Within DFT (r2SCAN), Pd2AuH2 (palladium gold hydride) in I4/mmm is found to have a cell volume per atom of 11 Å^3/atom.
Sm2Mn2O7 (samarium manganese oxide) in Fd-3m was studied in DFT (r2SCAN), where its bulk modulus B equals 205 GPa.
boron (B) in Pnnm was studied in r2SCAN+rVV10, where its total magnetic moment per atom equals 0.0 μ_B/atom.
NbV3O10 (niobium vanadium oxide) in P-4m2 was studied in DD-r2SCANH with spin-orbit coupling, where its E_g^dir − E_g (DD-r2SCANH) equals 0.00 eV.